SiH2Cl2* → SiH2Cl* + Cl* on Ni/Si-terminated NiSi(111) with 1.9 (Cp) per nm² already adsorbed, 1.54 nm² cell
functional: harmonic transition-state theory on rev-vdW-DF2
remark: this method missed its lab check on clean surfaces' barriers; an adsorbed state may be short-lived; getting through the layer probably has a higher barrier; only an estimate, as no saddle converged
decadic logarithm of the forward rate coefficient in s⁻¹ at 200 °C: 11.4
decadic logarithm of the forward rate coefficient in s⁻¹ at 300 °C: 11.4
decadic logarithm of the forward rate coefficient in s⁻¹ at 400 °C: 11.3

dissociation of adsorbed SiH2Cl2 into adsorbed SiHCl2 and H on the O-covered, Si-terminated Mo3Si(110) surface (17.0 O nm⁻²), 1.35 nm² cell
functional: harmonic transition-state theory on r²SCAN+rVV10//rev-vdW-DF2
remark: the same calculation in rev-vdW-DF2 missed its lab check on clean surfaces' barriers; the surface itself rearranges; the layer rearranges into a lower form than its reference; it may split as it lands; the layer has a lower arrangement that the search missed; the barrier may be too high, as the path starts above the reactants' lowest state; counts from the reactant's rearranged layer; the top may be too high, as its layer is in a higher form than the reactant's; the search may have missed a lower arrangement of the layer; may include a further rebuilding of the surface
decadic logarithm of the forward rate coefficient in s⁻¹ at 200 °C: -56.5
decadic logarithm of the forward rate coefficient in s⁻¹ at 300 °C: -44.6
decadic logarithm of the forward rate coefficient in s⁻¹ at 400 °C: -36.2

*HfI2 + *H → *HfI + *HI on the mixed Hf/N-terminated HfN(100) surface
functional: harmonic transition-state theory on rev-vdW-DF2
remark: this method missed its lab check on barriers; freeing the products takes more than this barrier; a reactant or product has no intact minimum
log10 of the forward rate constant in s⁻¹ at 200 °C, per site at unit coverages: -18.3
log10 of the forward rate constant in s⁻¹ at 300 °C, per site at unit coverages: -12.8
log10 of the forward rate constant in s⁻¹ at 400 °C, per site at unit coverages: -8.9

reaction Ir(C2H4)2(Cp)* → Ir(C2H4)2* + (Cp)* on Ir(111) precovered with 3.7 NH per nm², 1.61 nm² cell
functional: harmonic transition-state theory on RPBE//rev-vdW-DF2
remark: the layer has a lower arrangement that the search missed; the search may have missed a lower arrangement of the layer; a lower path, on which other bonds change too, may exist; the saddle is mainly another motion than the bond's breaking; may be too fast, as any rise to the separated fragments isn't counted
decadic logarithm of the forward rate coefficient in s⁻¹ at 200 °C: -11.6
decadic logarithm of the forward rate coefficient in s⁻¹ at 300 °C: -7.4
decadic logarithm of the forward rate coefficient in s⁻¹ at 400 °C: -4.4
common logarithm of the reaction probability per surface collision from the gas phase at 300 °C, layer blocking not included: -26.4

Si3H8* → SiH3SiH2* + SiH3* on tetragonal MoSi2(112) (Si-terminated) with 6.5 Br/nm² preadsorbed, 1.24 nm² cell
functional: harmonic transition-state theory on r²SCAN+rVV10//rev-vdW-DF2
remark: the same calculation in rev-vdW-DF2 missed its lab check on clean surfaces' barriers; the surface itself rearranges; the layer has a lower arrangement that the search missed; the barrier may be too high, as the path starts above the reactants' lowest state; the layer rearranges into a higher form than its reference, and a lower one may exist
decadic logarithm of the forward rate coefficient in s⁻¹ at 200 °C: -8.5
decadic logarithm of the forward rate coefficient in s⁻¹ at 300 °C: -5.1
decadic logarithm of the forward rate coefficient in s⁻¹ at 400 °C: -2.7

the reaction Ru(C2H5)Cp(CO)2* + O* → Ru(cyclo[CCHCHCHCH])(C2H5)(CO)2* + OH* on Ru(10-11)
functional: harmonic transition-state theory on optB88-vdW//rev-vdW-DF2
remark: the same calculation in rev-vdW-DF2 missed its lab check on barriers
log10 of the forward rate constant in s⁻¹ at 200 °C, per site at unit coverages: 4.7
log10 of the forward rate constant in s⁻¹ at 300 °C, per site at unit coverages: 6.2
log10 of the forward rate constant in s⁻¹ at 400 °C, per site at unit coverages: 7.3

the reaction Ta(CH3)2(NH2)Cl2* → Ta(CH3)2Cl2* + NH2* on N-terminated ε-TaN(10-11)
functional: harmonic transition-state theory on r²SCAN+rVV10//rev-vdW-DF2
remark: the same calculation in rev-vdW-DF2 missed its lab check on barriers; a bond is so stretched that an adsorbate may be little more than its pieces
decadic logarithm of the forward rate coefficient in s⁻¹ at 200 °C: 9.6
decadic logarithm of the forward rate coefficient in s⁻¹ at 300 °C: 10.3
decadic logarithm of the forward rate coefficient in s⁻¹ at 400 °C: 10.7

reaction Ni(iPr-dad)2* → Ni(CH3CH(CH3)NCHCHNC(CH3)CH3)(iPr-dad)* + H* on Al/Ni-terminated NiAl(110) precovered with 21.9 Ni per nm², 1.64 nm² cell, iPr-dad: 1,4-diisopropyl-1,4-diazabutadiene
functional: harmonic transition-state theory on RPBE//rev-vdW-DF2
remark: may be too fast, as any rise to the separated fragments isn't counted; the reactant is unbound in this method, so this means little
decadic logarithm of the forward rate coefficient in s⁻¹ at 200 °C: 5.2
decadic logarithm of the forward rate coefficient in s⁻¹ at 300 °C: 6.6
decadic logarithm of the forward rate coefficient in s⁻¹ at 400 °C: 7.6